Formula	Space group	System	observed	Theory	Remark	Result
CuLaO6Ti2	P4/mmm	-	-	revPBE	doubtful: it includes the strain energy of another functional's geometry	ΔE_f -2.49 eV atom⁻¹
FeMoSn	P6_3/mmc	-	-	PBEsol	-	a-axis length 4.463 Å; unit-cell parameter c 5.319 Å; calculated density 9.791 g/cm³; average nearest-neighbor distance ⟨d_NN⟩ 2.604 Å; shortest center-to-vertex distance in the Mo coordination polyhedron 2.659 Å; distance from Mo to its farthest first-shell neighbor 2.900 Å
C3Si5	Cmm2	-	-	r2SCAN	-	theoretical energy gap 0.00 eV
BC3CoSc3	Cm	uniaxially strained by -1.5% along [100]	-	PBE	-	distance from Co to its farthest first-shell neighbor 2.132 Å; mean transverse strain ε_trans 0.382 %
Ge2MoSi2Ti	C2	+2.4% (100) biaxial strain	-	PBEsol	-	distance from Ti to its farthest first-shell neighbor 3.342 Å; ε_⊥ (normal to the (100) plane) -1.173 %
Sb2S3	-	sheet	-	WC	-	theoretical E_g^dir 0.945 eV
MgS3TeZn3	P3m1	uniaxially strained by -1.5% along [11-20]	-	PBEsol	-	a-axis length 3.972 Å; unit-cell parameter c 13.01 Å; calculated density 4.195 g/cm³; average nearest-neighbor distance ⟨d_NN⟩ 2.371 Å; shortest center-to-vertex distance in the Zn coordination polyhedron 2.300 Å; distance from Zn to its farthest first-shell neighbor 2.621 Å
wurtzite zinc selenide	-	+1% (0001) biaxial strain	unstrained ZnSe (wurtzite, P63mc): band gap 2.8 eV (300 K, direct)	PBEsol+SOC	-	theoretical E_g^dir 0.917 eV